Calculated properties

With LDA, we obtain for In2AlP2As [No. 8] a formation energy of -0.32 eV per atom.
Calculations on Pb7S5SeTe [No. 160] with GGA-PBEsol yield a bulk modulus of 57 GPa.
With GGA-PBEsol, we obtain for Sr3SnO4 [No. 38] a formation energy of -2.44 eV per atom.
With LDA, we obtain for HfZr2Cu [No. 123] a lowest optical phonon at the zone centre (negative if imaginary) of 92.88 cm⁻¹.
Calculations on KMg4As3 [P4/mmm] with GGA-PBEsol yield a hole mass (harmonic mean over directions) of 0.600 m_e, a shear modulus (Hill average) of 9.21 GPa, a Young's modulus (Hill average) of 24.87 GPa, an elastic constant C11 of 81.46 GPa and an elastic constant C12 of 12.74 GPa.
With r2SCAN+SOC, we obtain for Ga4B2As3Sb3 [P3m1] a volume of 22.7 Å³ per atom.
Calculations on Rb3WO3F3 [No. 146] with MGGAC yield an electron effective mass of 3.15 electron masses.
Calculations on W2CuGa [No. 47] with HSE (remark: without LO-TO splitting) yield a highest zone-center phonon of 241 cm⁻¹.
With Hartree-Fock, we obtain for Pb2AlNbO6 [I4/m] a shear modulus (Hill average) of 101.7 GPa, a Young's modulus (Hill average) of 260.2 GPa, a Poisson's ratio (Hill average) of 0.279, a longitudinal speed of sound in a polycrystal of 6.217 km/s and a transverse speed of sound in a polycrystal of 3.439 km/s.
With r2SCAN+D3(BJ), we obtain for Se4I4Br3Cl [No. 1] a density of 4.124 g/cm³, a mean distance to the nearest neighbour of 2.521 Å, a lattice constant a of 7.978 Å, a lattice constant b of 8.465 Å, a lattice constant c of 8.523 Å and a mean distance from Cl to its nearest neighbour of 2.790 Å.
Calculations on Sr2PtZn [No. 38] with GGA-PBEsol yield a density of states within about 0.2 eV of the Fermi level of 0.556 states/eV per atom, a mean Fermi velocity of 4.802 10⁵ m/s, a shear modulus (Hill average) of 19.28 GPa, a Young's modulus (Hill average) of 49.52 GPa, a Drude plasma energy (mean over directions) of 3.851 eV and a resistivity times mean free path, ρλ (mean over directions) of 18.60 10⁻¹⁶ Ω m².
With GGA-PBEsol, we obtain for SrCu2 [I41/amd] a density of states within about 0.2 eV of the Fermi level of 0.417 states/eV per atom, a Drude plasma energy (mean over directions) of 4.352 eV, a Drude plasma energy (in the basal plane) of 3.820 eV, a Drude plasma energy (along c) of 5.258 eV, a resistivity times mean free path, ρλ (mean over directions) of 16.90 10⁻¹⁶ Ω m² and a resistivity times mean free path, ρλ (in the basal plane) of 23.06 10⁻¹⁶ Ω m².
With SOGGA, we obtain for InSbS3 [Pnma] a volume of 22.7 Å³ per atom.
With MACE-MPA-0 (machine-learned potential), we obtain for IrRhPt4Al4 [No. 12] a shear modulus (Hill average) of 58.69 GPa, a Young's modulus (Hill average) of 158.5 GPa, a highest zone-centre vibration of the computed cell of 361.2 cm⁻¹, an energy of mixing from RhPt2Al2 and IrPt2Al2 in the P-3m1 structure of -0.130 meV/atom, a Poisson's ratio (Hill average) of 0.350 and a longitudinal speed of sound in a polycrystal of 4.483 km/s.
Calculations on Ni2AgAl3 [No. 123] with GGA-PBEsol yield a phonon-limited resistivity at 300 K of 7.1 μΩ cm.
Calculations on MnZnCl2 [No. 12] with PBEsol+SOC yield a calculated band gap of 0.00 eV.
With GGA-PBEsol, we obtain for CaPdNiP2 [I-4m2] a bulk modulus of 129 GPa.
Calculations on BaMgPH [No. 156] with GGA-PBEsol yield a lowest optical phonon at the zone centre (negative if imaginary) of 133.9 cm⁻¹, a mean electronic relative permittivity of 8.171, a long-wavelength refractive index (mean over directions) of 2.859 and a birefringence (extraordinary less ordinary index) of -0.053.
With HSE, we obtain for MnPtO3 [R-3] (remark: doubtful: it includes the strain energy of another functional's geometry) a formation energy of -1.09 eV per atom.
Calculations on Pd4InGaAl4 [C2/m] (-3% uniaxial strain along [001]) with r²SCAN (remark: without LO-TO splitting) yield a highest zone-center phonon of 338 cm⁻¹.
Calculations on Rh3Sn [No. 139] with PBEsol+DMFT yield a largest lasting moment of a d shell in the paramagnet of 0.225 μB, a largest instantaneous moment of a d shell of 1.259 μB and a mass enhancement of the quasiparticles of 1.257.
With PET-OMat-S (machine-learned potential), we obtain for Hf2Ta3Pt [No. 166] (cell parameters taken from Hf2V3Pt) (remark: without LO-TO splitting) a highest zone-center phonon of 325 cm⁻¹.
With GGA-PBEsol, we obtain for La2Zr2O5Te2 [No. 139] a lowest optical phonon at the zone centre (negative if imaginary) of 43.15 cm⁻¹.
Calculations on MgPbSSe [P4/mmm] with WC (remark: without LO-TO splitting) yield a highest zone-center phonon of 205 cm⁻¹.
With LDA, we obtain for CaMgSe2 [No. 166] a hole mass (harmonic mean over directions) of 0.371 m_e.
With HSE, we obtain for Mg2NiCu3 [No. 166] a lowest optical phonon at the zone centre (negative if imaginary) of 88.80 cm⁻¹.
Calculations on Zn5S3SeTe [R3m] with r²SCAN yield a lowest optical phonon at the zone centre (negative if imaginary) of 37.02 cm⁻¹, a mean lattice thermal conductivity at 300 K of 9.778 W/(m K), a lattice thermal conductivity across the c axis at 300 K of 11.35 W/(m K) and a mean lattice thermal conductivity at 300 K with a single isotope of each element of 10.13 W/(m K).
Calculations on ZnSiO3 [No. 221] with HSE yield a calculated smallest direct gap of 2.369 eV.
Calculations on KTlLi3I5 [No. 8] with LAK (remark: doubtful: it includes the strain energy of another functional's geometry) yield a formation energy of -1.45 eV per atom.
With GGA-PBEsol, we obtain for AgCuPS4 [I-4] (-4.5% biaxial strain in the (001) plane) a density of states within about 0.2 eV of the Fermi level of 0.914 states/eV per atom, an energy relative to the unstrained cell of 6.950 meV/atom and a mean in-plane stress, positive in tension of -0.619 GPa.
Calculations on Cu2TlAlSe2S2 [No. 1] with r2SCAN+SOC yield a volume of 21.8 Å³ per atom.
Calculations on Be2Al2Si2P5N [No. 1] with GGA-PBEsol yield a formation energy of -0.44 eV per atom.